Computed values

DFT-r2SCAN gives a Cu substitutional on In (Cu_In) in bixbyite diindium trioxide (Ia3̄, cubic) (on the In site with 6 O neighbours at a mean 2.18 Å, net spin 2 μB at charge 0 and 1 μB at charge -1, in a metastable form at charge -1) (remark: one charge would lose its carrier to a band; the host also self-traps holes; such energies were too low in their lab check) a vertical emission energy for recombination of a valence band hole with the defect in charge state -1 of 0.88 eV.

HSE06-D3(BJ)//r2SCAN+rVV10 with a ωB97M-V cluster correction gives the etch step (*Si)SiH2Cl → *SiCl + SiH2(g) (SiH2 leaving) on Si(111) surface with each topmost Si atom bonded to one H atom (1.15 nm² cell) (remark: r2SCAN+rVV10 missed its lab check on barriers; a lower path may exist; the products lie above the transition state; the saddle covers only part of the step; the saddle may be that of another motion) a reaction barrier of 2.18 eV and an effective barrier (largest energy rise from an earlier to a later state along the pathway, including desorption) of 2.69 eV.

r2SCAN + T-matrix and Boltzmann transport gives Cu on Ga's site in wurtzite GaN (P63mc) (charge -1, 1 unpaired electron, no free-carrier scattering, 1e20 defects/cm³, averaged over directions) (remark: this method missed its lab check on dopants that give free carriers; the defect's scattering is probably a little low; leaves out scattering by the defect's spin or reorientation) a phonon thermal conductivity at 300 K with mean free paths limited to 20 nm by boundary scattering of 16.0 W/mK, a phonon thermal conductivity at 300 K with mean free paths limited to 100 nm by boundary scattering of 32.9 W/mK and a phonon thermal conductivity at 300 K with mean free paths limited to 1000 nm by boundary scattering of 50.7 W/mK.

B2GP-PLYP-D3(BJ)//ωB97X-D3(BJ) predicts that gaseous TaCl2(NMe2) (name: dichloro(dimethylamido)tantalum) (remark: not checked against measurements; a ground state's spin is unsure) has a vertical IE of 6.45 eV, an adiabatic ionization potential of 6.36 eV, a VEA of 0.49 eV, an adiabatic electron affinity Eea of 0.87 eV and a vertical photodetachment energy of the anion of 1.07 eV.

r2SCAN+rVV10 predicts that the etch step (*O)3Si(OH) + HF(g) + HF(g) → (*O)2SiF(OH) + *OH + HF(g) (HF breaking the Si-O back bond, with a second HF as the proton's relay) on a-SiO₂ (1.4 free OH nm⁻²) (at the Si that starts bonded to O at 1.62, O at 1.64, O at 1.64 and O at 1.66 Å, whose 1.66 Å bond breaks, 1.45 nm² cell) (remark: one patch of a glass that a learned potential made; one site of one small amorphous model; other bonds change too; the surface is metastable, as it has a lower form) has a lower limit on the imaginary-mode frequency νi at the saddle point of 627 cm^-1.

r2SCAN+rVV10 predicts that a freestanding (010)-oriented monoclinic HfO₂ (P21/c) thin film with a thickness of 6 cation layers (with 1 H2O taken up on each face per 26 Å² cell) (remark: not checked against measurements) has a σ_surf along the 5.09 Å cell vector (tension-positive convention) of 0.22 N/m, a surface stress component perpendicular to the 5.09 Å axis (positive in tension) of 1.54 N/m and a magnitude of the shear component of the surface stress along the 5.09 Å axis of 1.50 N/m.

ωB97M-V//ωB97X-D3(BJ) gives the gas-phase ion-pair formation e⁻ + AlF3(NCMe) → AlF2(NCMe)⁺ + F⁻ + e⁻ (NCMe: acetonitrile) (remark: not checked against measurements) a thermodynamic threshold energy at 0 K of 9.56 eV.

PBE0-D3(BJ)//ωB97X-D3(BJ) gives the gas-phase dissociative ionization e⁻ + BBr3(SMe2) → BBr2(SMe2) + Br⁺ + 2 e⁻ (remark: not checked against measurements) a thermodynamic threshold energy at 0 K of 15.60 eV.

rev-vdW-DF2//r2SCAN+rVV10 predicts that the reaction [C2H3O2]* + WCl5 → Cl* + [C2H3O2]WCl4* at a full inhibitor layer of acetic acid (bound by AcOH → C2H3O2* + ½ H2; 7.4 per nm²), less one molecule per cell, on clean W(110) (1.48 nm² cell) (remark: not checked against measurements; a structure isn't fully relaxed; from a constrained structure, not a true saddle; the adsorbed precursor is ionized, so this holds only at about one per cell; the true top may be higher) has an energy barrier with respect to the adsorbed state of 2.30 eV.

HISS gives an Au substitutional on Ga (Au_Ga) in zinc-blende gallium monophosphide (net spin 3 μB at charge +1 and 2 μB at charge 0) (remark: the spin is unsure; such values missed their lab check) an E(q = +1, Req of q = 0) − E(q = +1, Req of q = +1) of 0.18 eV, an electron–phonon coupling strength (Huang–Rhys factor) in charge state +1, from the geometry of charge state 0 of 11, an effective phonon energy ħΩ in charge state +1, along the +1/0 configuration coordinate of 14 meV, an E(q = 0, Req of q = +1) − E(q = 0, Req of q = 0) of 0.18 eV, an electron–phonon coupling strength (Huang–Rhys factor) in charge state 0, from the geometry of charge state +1 of 11 and an effective phonon energy ħΩ in charge state 0, along the +1/0 configuration coordinate of 15 meV.

HSE06 + transition-state theory with a kT/h prefactor gives an O vacancy near the interface of amorphous HfO2 on amorphous InGaZn4O7 (6.7 Å into the amorphous InGaZn4O7 from interface 1, total charge +1, reaction: H in the O vacancy → the vacancy + H on a nearby anion) (remark: one path at one site in one model; not checked against measurements) a log10 of the forward rate constant (s⁻¹) from the ZPE-corrected barrier at 125 °C of 0.9 and a log10 of the forward rate constant (s⁻¹) from the ZPE-corrected barrier at 400 °C of 6.0.

LAK on r2SCAN geometries gives an O atom (bonded to 1 In and 2 Ga; 3.82 Å from the defect) at an O vacancy holding one H (charge -1; as H on metal; the missing O was bonded to 1 Ga and 2 Zn; nearest metals Zn at 1.8 Å, Zn at 2.5 Å, Ga at 2.7 Å, Zn at 3.4 Å and Ga at 3.8 Å) in low-density amorphous structure of InGaZnO₄ at 5.53 grams per cubic centimetre (remark: such values missed their lab check; a learned potential made the glass; metals trap two of the electrons, and in HSE06 such forms are almost never as stable as charge +1) a ¹⁷O NMR quadrupolar coupling parameter C_Q of 4.81 MHz.

HSE06 on r2SCAN geometries predicts that an O atom (bonded to 2 In and 2 Zn; 2.19 Å from the defect) at interstitial H (charge +1; as a hydroxyl; nearest metals Zn at 2.4 Å, Zn at 2.4 Å, Zn at 2.4 Å, In at 2.5 Å and In at 2.7 Å) in amorphous In-Zn-O with In:Zn = 1:3 (remark: such values missed their lab check; a learned potential made the glass; the sign means little, as η is near 1) has a ¹⁷O NMR quadrupolar coupling parameter C_Q of 1.16 MHz.

PBEsol (partly with r2SCAN force constants) + T-matrix and Boltzmann transport gives a F substitutional on C (F_C) in 4H-carborundum (P6₃mc, hexagonal) (4H polytype, hexagonal (h) C site, charge -1, F relaxed off the site, no free-carrier scattering, 1e20 defects/cm³, averaged over directions) (remark: the same calculation in r2SCAN missed its lab check on dopants that give free carriers; the defect's scattering is probably a little low; from a small supercell, whose images affect the defect strongly) a phonon thermal conductivity at 300 K with mean free paths limited to 20 nm by boundary scattering of 22.1 W/mK, a phonon thermal conductivity at 300 K with mean free paths limited to 100 nm by boundary scattering of 41.6 W/mK and a phonon thermal conductivity at 300 K with mean free paths limited to 1000 nm by boundary scattering of 67.4 W/mK.

LAK on r2SCAN geometries predicts that an O atom (bonded to 2 In, 1 Ga and 1 Zn; 3.99 Å from the defect) at interstitial H (charge -1; as H on metal; nearest metals In at 2.1 Å, In at 2.2 Å, In at 2.2 Å, In at 2.9 Å and Zn at 2.9 Å) in amorphous mixed oxide of indium, gallium and zinc in the atomic proportions 5:1:6 (remark: such values missed their lab check; a learned potential made the glass; usually not the lowest form at this charge) has a ¹⁷O NMR quadrupolar coupling parameter C_Q of -2.22 MHz.

ωB97X-D3(BJ) predicts that gaseous Zr(OMe)2⁻ (doublet, anion of: dimethoxozirconium) has an E_ZPE of 2.215 eV.